| Formula | Space group | Theory | Remark | Result |
|---|---|---|---|---|
| Ca3CTe | Pm-3m | r2SCAN | - | Wulff shape elongation 1; degree of flatness of the equilibrium particle shape 1; Wulff area ratio A_{hkl}/A_total for the dominant form 62 %; mean surface energy of the equilibrium morphology 0.68 J/m²; formation energy of a 5 nm nanoparticle -0.560 eV per atom; sphericity of the equilibrium crystal shape 0.91 |
| TaWRe2 | Fm-3m | r2SCAN | - | Wulff shape elongation 1; degree of flatness of the equilibrium particle shape 1; mean surface energy of the equilibrium morphology 3.22 J/m²; formation energy of a 5 nm nanoparticle 0.181 eV per atom; sphericity of the equilibrium crystal shape 0.95 |
| Sc3Ni2Si3 | Cmcm | r2SCAN | - | Wulff shape elongation 1.17; degree of flatness of the equilibrium particle shape 1.19; Wulff area ratio A_{hkl}/A_total for the dominant form 23 %; mean surface energy of the equilibrium morphology 1.67 J/m²; formation energy of a 5 nm nanoparticle -0.694 eV per atom; sphericity of the equilibrium crystal shape 0.93 |
| SnTaO3 | C2 | r2SCAN | with most of the surface rearranged | Wulff shape elongation 1.11; degree of flatness of the equilibrium particle shape 1.56; Wulff area ratio A_{hkl}/A_total for the dominant form 22 %; mean surface energy of the equilibrium morphology 0.634 J/m²; formation energy of a 5 nm nanoparticle -2.273 eV per atom; sphericity of the equilibrium crystal shape 0.90 |
| CeMoN2 | Pnma | r2SCAN | - | Wulff shape elongation 1.07; degree of flatness of the equilibrium particle shape 1.05; Wulff area ratio A_{hkl}/A_total for the dominant form 35 %; mean surface energy of the equilibrium morphology 1.668 J/m²; formation energy of a 5 nm nanoparticle -1.086 eV per atom; sphericity of the equilibrium crystal shape 0.95 |
| Ti3P | Cmcm | r2SCAN | - | Wulff shape elongation 1.03; degree of flatness of the equilibrium particle shape 1.06; Wulff area ratio A_{hkl}/A_total for the dominant form 27.4 %; mean surface energy of the equilibrium morphology 2.16 J/m²; formation energy of a 5 nm nanoparticle -0.635 eV per atom; sphericity of the equilibrium crystal shape 0.95 |
| CuGa5Se8 | P-42m | r2SCAN+rVV10 | - | Wulff shape elongation 1; degree of flatness of the equilibrium particle shape 1.542; Wulff area ratio A_{hkl}/A_total for the dominant form 32 %; mean surface energy of the equilibrium morphology 0.57 J/m²; formation energy of a 5 nm nanoparticle -0.548 eV per atom; sphericity of the equilibrium crystal shape 0.92 |
| CuGePSe | R3m | r2SCAN+rVV10 | - | Wulff shape elongation 1.13; degree of flatness of the equilibrium particle shape 1; Wulff area ratio A_{hkl}/A_total for the dominant form 34 %; mean surface energy of the equilibrium morphology 0.72 J/m²; formation energy of a 5 nm nanoparticle -0.078 eV per atom; sphericity of the equilibrium crystal shape 0.94 |